Calculated properties

Formula & Functional & Remark & Result \\
\hline
junction between BaSnO3 and BaZrO3, (001) orientation, at the in-plane lattice constant of BaZrO3 & a dielectric-dependent hybrid with spin–orbit coupling & this method failed a lab check: barrier for electrons & ΔE_c (second layer relative to the first layer) 2.613 eV \\
Cmcm InI(010) on Fm-3m CaSe(100) & r²SCAN+rVV10 & - & work per unit area to separate the interface into two free surfaces 0.36 J m-2; shortest interfacial contact distance 3.35 Å; interfacial dipole energy 0.16 eV \\
R-3m Sb(0001) on Pnma GeS(100) & r²SCAN+rVV10 with HSE06 band edges & this method failed a lab check: a barrier's change between two metals on one substrate & n-type SBH 0.81 eV; p-type SBH 0.87 eV \\
cubic GaN(111)A on a cubic BP(111)B substrate, fit 3 & HSE06 hybrid DFT & not checked against measurements & ΔE_v (film relative to the substrate) -1.81 eV; ΔE_c (film relative to the substrate) -0.74 eV \\